hexagonal OsZrGe (space group P-62m, #189) | HSE06 | DOS within ~0.2 eV of E_F 0.378 states/eV per atom